Computed values

Task: estimate the r2SCAN meta-GGA result for the TiCrAs (0001) surface (space group P-62m) (top layer Ti3As, then Cr3As2).
Answer: work function 3.49 eV

Task: estimate the r²SCAN+rVV10 result for the La3Y2ScTe6 (100) surface (space group C2/m) (top layer LaYTe, then Te).
Answer: work function 3.00 eV

Task: estimate the r2SCAN meta-GGA result for the FeIr4 (110) surface (space group I4/m) (top layer Fe, then Ir).
Answer: work function 4.28 eV

Q: What does r2SCAN meta-GGA give for the Sr5Ag2Zn (110) surface (space group I4/mcm) (top layer a half layer of Sr2Zn2, then 2 Sr)?
A: The work function is 2.56 eV.

Task: estimate the r2SCAN meta-GGA result for the yttrium nickel borocarbide (112) surface (space group I4/mmm) (top layer B, then YNi2C).
Answer: work function 3.99 eV

Task: estimate the r2SCAN meta-GGA result for the B2 iron rhodium (100) surface (top layer Fe, then Rh).
Answer: work function 3.57 eV

Task: estimate the r2SCAN meta-GGA result for the Zr7P4 (100) surface (space group C2/m) (top layer Zr, then Zr and ZrP).
Answer: work function 3.41 eV

Task: estimate the r2SCAN meta-GGA result for the Zr6C3N2 (001) surface (space group C2/m) (top layer a half layer of N, then 3 Zr).
Answer: work function 4.17 eV

Task: estimate the r2SCAN meta-GGA result for the HfRh4Al3 (0001) surface (space group R-3m) (top layer a half layer of Rh, then Al, Rh and Hf).
Answer: work function 4.70 eV

Task: estimate the r2SCAN meta-GGA result for the (100) surface of Y4IrIn (space group F-43m) (ending in 2 Ir over 2 Y).
Answer: work function 3.35 eV

Task: estimate the r2SCAN meta-GGA result for the Pt2ZnAl (102) surface (space group P4/mmm) (top layer Pt2ZnAl, then Pt2ZnAl).
Answer: work function 4.95 eV

Task: estimate the r2SCAN meta-GGA result for the Ti5NbSb2 (001) surface (space group P-4m2) (top layer Ti, then Sb).
Answer: work function 3.07 eV

Task: estimate the r2SCAN meta-GGA result for the La2Mn3Cu9P7 (10-10) surface (space group P-6) (top layer CuP, then Cu and La).
Answer: work function 3.80 eV

Task: estimate the r2SCAN meta-GGA result for the YMnRuGe2 (001) surface (space group I-4m2) (top layer a half layer of Y, then Ge).
Answer: work function 2.74 eV

Task: estimate the r2SCAN meta-GGA result for the (001) surface of CaCo2Ge2 (space group I4/mmm) (ending in half a plane of Ca over Ge).
Answer: work function 1.92 eV

Q: What does r2SCAN meta-GGA give for the Sc3MgRu2 (101) surface (space group P4/mmm) (top layer Ru, then Sc)?
A: The work function is 3.40 eV.